{"formula": "Ru1 Sb1", "sg": "#62", "xc": "r2SCAN + spin-orbit coupling + Boltzmann transport", "remark": "the same calculation in r2SCAN missed its lab check; the mean free path is too short for Boltzmann transport to be reliable", "electron mean free path in the a direction at 295 K, as the ρλ product over the electron-phonon resistivity [nm]": 1.51, "λ_b at 295 K, electron mean free path from (ρλ)_b/ρ_ph,b [nm]": 2.53, "phonon-limited electron mean free path at 295 K along the c axis, calculated as ρλ divided by the phonon-limited resistivity [nm]": 1.96, "current-weighted average electronic mean free path in the a direction at 295 K [nm]": 1.86, "current-weighted average electronic mean free path in the b direction at 295 K [nm]": 2.98, "current-weighted electron mean free path along the c axis at 295 K [nm]": 2.24}
{"formula": "first transition state in the aqueous cleavage of the Si-N bond of Si(OH)3-NH2 (a cluster model of silicon nitride) by acid hydrolysis with H3O⁺", "case": "2 further explicit waters, etchant at 1 mol/L, associative path; at this point: Si-O forms", "xc": "B3LYP-D4/C-PCM", "length of the Si–N bond to the leaving group [Å]": 1.836, "imaginary frequency magnitude [cm^-1]": 68, "interatomic distance r(Si-O) for the developing bond [Å]": 2.838, "angle between the forming bond and the leaving-group bond [degrees]": 171}
{"formula": "the Σ3 (110)/(114)[1-10] asymmetric tilt grain boundary in fluorite NiSi2", "xc": "RPBE", "remark": "not checked against measurements", "E_GB [J m-2]": 0.734}
{"formula": "polar orthorhombic (Pca21) HfO₂ with Sc on 12.5% of the cation sites and Nb on 12.5% of the cation sites", "case": "no applied stress, one quasirandom Hf₂₄Sc₄Nb₄O₆₄ supercell, single-domain homogeneous reversal, Pbcm-mediated, O crossing from one side of the cation planes to the other", "xc": "GGA-PBEsol", "remark": "not checked against measurements", "energy barrier to polarisation reversal, ΔE_b [meV per formula unit]": 147.7, "relative energy of the reversed state (initial state = 0, dopants not redistributed) [meV per formula unit]": 1.3, "P_s along c (ΔP/2) [μC/cm²]": 67.5}
{"formula": "gas-phase ion-pair formation e⁻ + tBuF → CH3CFCH3⁺ + CH3⁻ + e⁻", "case": "parent molecule: tert-butyl fluoride", "xc": "r2SCAN-D4//ωB97X-D3(BJ)", "remark": "not checked against measurements", "thermochemical threshold E_th(0 K) [eV]": 10.67}
{"formula": "monoclinic Ga₂O₃", "case": "substitutional As impurity at the Ga site (As_Ga), 1×10²⁰ defects per cm³ on octahedral gallium sites, each of charge +2, ignoring scattering by free electrons and holes", "xc": "PBEsol (partly with r2SCAN force constants) + T-matrix and Boltzmann transport", "remark": "the same calculation in r2SCAN missed its lab check on dopants that give free carriers", "average phonon-defect relaxation rate 1/τ at 1.5 THz, mass mismatch only [ns⁻¹]": 0.0029, "average phonon-defect relaxation rate 1/τ at 2 THz, mass mismatch only [ns⁻¹]": 0.012, "average phonon-defect relaxation rate 1/τ at 3 THz, mass mismatch only [ns⁻¹]": 0.065, "average phonon-defect relaxation rate 1/τ at 4 THz, mass mismatch only [ns⁻¹]": 0.45, "average phonon-defect relaxation rate 1/τ at 6 THz, mass mismatch only [ns⁻¹]": 0.33}
{"formula": "rearranged F-bearing amorphous SiO₂ surface at an adsorbed HF coverage of 1.4 nm⁻²", "case": "removal of one surface atom as SiF4(g), A = 1.45 nm² per surface cell", "xc": "rev-vdW-DF2//r2SCAN+rVV10", "remark": "not checked against measurements; a rebuilt layer, which a real surface needn't reach; an upper bound; one patch of a glass that a learned potential made", "minimum removal energy over the sites sampled, any ligands coming from the surface [eV]": 1.99}
{"formula": "Si adatom on the Si/Zr-terminated (001) surface of C49 ZrSi₂", "case": "ideal, unreconstructed surface", "xc": "RPBE", "remark": "the same calculation in r2SCAN missed its lab check on pure metals' adatoms; a lower path may exist; this ideal face wouldn't be stable in equilibrium", "hopping barrier across [100] [eV]": 1.77, "hopping barrier across [100] measured from the deepest metastable state on the hop path [eV]": 1.45}